Calculated properties

crystal; symmetry; case; measured; functional; remark; result
Cd2SnO4; -; film, in (010) orientation,, around 10 angstroms thick, outermost cadmium swapped out for germanium; -; AM05; -; ionization potential 5.94 eV
ordered CuHg0.5Zn0.5; No. 47; (110)-oriented surface, film thickness 6.4 Å; -; DFT (PBEsol); -; work function 4.74 eV
PbCdSe2; No. 123; -; -; r2SCAN meta-GGA; -; density of states within about 0.4 eV of the Fermi level 0.126 states/eV per atom
Hf2NP; No. 166; -; -; PET-OMat-S (machine-learned potential); -; formation energy -1.40 eV/atom
ZrGeTe4; No. 36; (110)-oriented surface, film thickness 7.7 Å; -; HSE06@PBE; -; ionization potential 5.03 eV
ordered Cd0.8Hg0.2S; No. 160; (11-20)-oriented surface, film thickness 4.2 Å; -; DFT (PBE); -; surface energy 0.24 J/m2
InB2Sb3; No. 44; (100)-oriented surface, film thickness 5.9 Å; -; DFT (PBE); -; "mean distance to the nearest neighbour 2.383 Å; distance between the film's outermost nuclei 4.915 Å; shortest distance between two atoms 2.261 Å"
KIF4; No. 69; selenium incorporated on the iodine sublattice, on 1 of 4 sublattice sites; -; DFT (PBEsol); -; substitution energy 0.15 eV
tetragonal ZrAl3; -; hafnium incorporated on the zirconium sublattice, 10% Hf substitution; -; LAK; -; density of states within about 0.4 eV of the Fermi level 0.248 states/eV per atom
Hf5CN4; No. 87; -; -; DFT (PBE); -; volume 11.9 Å³/atom
CdGeSn4S3Se3; P2/m; -; -; DFT (PBEsol); -; volume 23.5 Å³/atom
SnTe2; Pa-3; (001) surface, 3.7 Å film; -; r2SCAN meta-GGA; -; density of states within about 0.2 eV of the Fermi level 0.127 states/eV per atom
Ba2FeTaO6; No. 123; -; -; WC; doubtful; formation energy -2.65 eV/atom
LaIrIn5; P4/mmm; neutral Ir-on-In antisite (11-fold site), 28-atom cell, from the pure elements; -; PET-MAD-S 1.6 (machine-learned potential); -; formation energy 1.57 eV
AlN; -; neutral nitrogen vacancy in a sheet, periodic cell with 32 atoms; -; DFT-LDA; doubtful: the moment doesn't fit the electron count, so bands are partly filled on this k-mesh; "calculated widest gap near the Fermi level 2.839 eV; calculated gap between filled and empty levels 0.000 eV"
ScVS2Se2; No. 156; nitrogen incorporated on the sulfur sublattice (next to 3 V), on 1 of 8 sublattice sites; -; PBE+D3(BJ); -; "lattice constant a 3.325 Å; lattice constant c 12.36 Å; mean distance from the doped site to its 3 nearest neighbours 1.959 Å; change in volume per atom -1.210 %"
ordered Ge1.5Si1.5N4; No. 159; neutral silicon vacancy, periodic cell with 28 atoms; -; r2SCAN meta-GGA; -; "calculated widest gap near the Fermi level 2.207 eV; calculated gap between filled and empty levels 0.518 eV"
TaN; No. 194; -; TaN (phase not stated): formation enthalpy -58.2 kcal/mol (298 K); DFT-LDA; doubtful: it includes the strain energy of another functional's geometry; formation energy -1.35 eV/atom
Pd2Ni3; Immm; -; -; PET-OMat-S (machine-learned potential); -; lowest optical phonon at the zone centre (negative if imaginary) 103.1 cm⁻¹
3C-SiC; F-43m; (110) surface, 12.3 Å film, hydrogen-capped; -; PBEsol+D3; -; electron affinity 3.26 eV
MoAl12; No. 204; -; -; CHGNet 0.3.0 (machine-learned potential); -; volume 16.6 Å³/atom
CoP; Pnma; (100) surface, 10.0 Å film; -; DFT (PBE); -; work function 5.11 eV
Sr4SeS3; Pm-3m; -; -; DFT (PBEsol); -; "density 3.967 g/cm³; mean distance to the nearest neighbour 3.019 Å; lattice constant a 6.037 Å; mean distance from Se to its 6 nearest neighbours 3.019 Å; mean distance from S to its 6 nearest neighbours 3.019 Å"
A15 Cr3Ir; -; ruthenium incorporated on the iridium sublattice, 12.5% Ru substitution; -; r2SCAN meta-GGA; -; density of states within about 0.4 eV of the Fermi level 1.309 states/eV per atom
ordered Ge0.75Si0.25; No. 8; -; -; DFT (PBEsol); -; "lattice constant a 13.17 Å; lattice constant b 3.978 Å; lattice constant c 11.23 Å"
A15 Nb3Sn; Pm-3n; neutral N interstitial, 32-atom cell; -; DFT (PBE); doubtful; density of states within about 0.4 eV of the Fermi level 0.905 states/eV per atom
β-TaNO; No. 14; (010)-oriented surface, film thickness 5.0 Å; -; DFT (PBEsol); -; ionization potential 3.25 eV
BiSbSe2S; R3m; -; -; PBE+D3(BJ); -; calculated band gap 0.38 eV
CdBiO2Cl; -; 2D sheet; -; DFT (PBEsol); -; "lattice constant a 4.242 Å; lattice constant b 7.461 Å; height between the outermost atoms 5.955 Å"
t-ZrO2; -; (100)-oriented surface, film thickness 3.6 Å; ZrO2 (tetragonal, P42/nmc): smallest direct gap 5.87 eV (film, nanostructure, 5 nm layers in Al2O3 nanolaminate, Al2O3 absorption subtracted, optical transmission and reflection); GLLB-SC; -; calculated smallest direct gap 6.583 eV
wolframite-type ScNbO4; -; (001)-oriented surface, film thickness 10.1 Å; -; DFT (PBE); -; ionization potential 6.74 eV
Be2MnCo; Fm-3m; -; -; DFT (PBEsol); -; lattice constant a 5.247 Å